Formula & Symmetry & System & Theory & Remark & Result \\
\hline
first transition state for hydrolysis of the Si-N bond of the SiCN cluster model SiF3-N(CH3)SiH3 in aqueous solution & - & 3 further explicit waters, in pure water, associative path; at this point: Si-O forms & B3LYP-D4/C-PCM & - & Si-N distance (bond to the leaving group) 1.689 Å; magnitude of the imaginary frequency 150 cm-1; Si-O distance (forming bond) 2.311 Å; angle between the forming bond and the bond to the leaving group 88 degrees \\
amorphous In-Zn-O with In:Zn = 5:1 & - & O atom (bonded to 4 In; 3.92 Å from the defect) at interstitial H (charge -1; as a hydroxyl; nearest metals Zn at 2.5 Å, In at 2.6 Å, In at 2.6 Å, In at 2.7 Å and In at 3.1 Å) & HSE06 on r²SCAN geometries & such values missed their lab check; a learned potential made the glass; it may ionize in a larger cell; metals trap two of the electrons, and in HSE06 such forms are almost never as stable as charge +1; includes a lasting rearrangement of the glass & quadrupole coupling C_Q of ¹⁷O 2.78 MHz \\
hydrogenated a-SiC containing 42 atom % H (Si40C44H60 supercell) & - & reaction Si-CH3 + HBr → Si-Br + CH4 of one molecule with one Si-CH3 bond, at one 1.89 Å bond picked as typical, with the attacked Si bonded to 3 C and 1 Si, and the leaving C to 3 H and 1 Si at angles of 107°, 107° and 119° to the bond & r²SCAN on r²SCAN+rVV10 geometries & barely checked against measurements; the glass is a bond-switching model; probably about 0.2 eV too low, to judge by coupled cluster on molecules; the highest of 2 saddles & transition-state energy (relative to the free gas and the empty glass) 1.76 eV; activation barrier (from the molecule's lowest state beside the bond) 1.99 eV \\
α-Ga2O3 & R-3c & interstitial Pd, in the growth that favours it most, with chemical potentials relative to the elements of 0 eV for Pd & r²SCAN with HSE06 band edges & a lower state may be missing; not checked against measurements & formation energy with Fermi level at valence band top (charge +2) -0.18 eV; formation energy with Fermi level at valence band top (charge +1) 3.21 eV; formation energy with Fermi level at valence band top (charge 0) 6.73 eV; formation energy with Fermi level in mid gap 4.46 eV \\